compound; space group; functional; result
realgar (arsenic monosulfide); -; an optimally tuned hybrid (PBE-based, with a spin-orbit correction); calculated excess of the least direct gap over the band gap, by the optimally tuned hybrid 0.12 eV
Gd7LuNb8O32; C2; r2SCAN meta-GGA; volume 12.6 Å³/atom